Computed values

1. Ba4PBiO(100) surface (space group I4mm), 10.2 Å film: LDA ionisation energy 1.52 eV
2. Zr3N4 (space group R-3m), (11-20) surface, 8.5 Å film: HISS ionisation energy 3.97 eV